Calculated properties

With vdW-DF-cx, we obtain for Na₂S₃ (space group Cmc2₁) a formation energy per atom of -0.8 eV per atom. Measurements on Na2S3 (phase not stated) find a formation enthalpy of -0.8968 eV/atom (298 K).

Calculations on metacinnabar (HgS) with Stillinger-Weber (force field) yield a Hill-averaged shear modulus GH of 24.21 GPa, a VRH Young's modulus of 64.98 GPa, a single-crystal elastic constant C11 of 92.77 GPa, a single-crystal elastic constant C12 of 56.49 GPa, a single-crystal elastic constant C44 of 29.37 GPa and a νH of 0.342. When HgS (F-43m) is measured, the C11 is 81.3 GPa (cubic), the C12 is 62.2 GPa (cubic) and the C44 is 26.4 GPa (β, 300 K).

With PBEsol, we obtain for B1 PbS(001) (12.1 Å thick film) a calculated Eg of 1.2 eV. In the lab, bulk PbS (Fm-3m) shows a band gap of 0.41 eV (direct).

With r2SCAN+D3(BJ), we obtain for W₂Mo₂S₇Te (space group P3m1) a cell length a of 3.209 Å and a cell parameter along the c axis of 25.20 Å.

Calculations on a sheet of Bi₄Sb₂Te₉ with PBEsol+D3(BJ) yield an ionization potential (IP) of 5.2 eV.

Calculations on HfTiSi₂(010) (space group Pmc2₁) (5.1 Å thick film) with PBE yield a DOS near EF (about ±0.2 eV) of 1.099 states/eV per atom.

Calculations on a germanium-for-aluminum substitution (GeAl) (3-fold site) in Al₂NP (space group P3m1) (1/18 substitution) with SCAN yield a calculated largest spacing between adjacent energy levels near the Fermi level of 0.625 eV and a calculated energy gap between occupied and unoccupied states of 0.000 eV.

Calculations on a sheet of CrSBr (space group Pmmn) (1 ML) with LDA yield an ionization potential (IP) of 6.0 eV.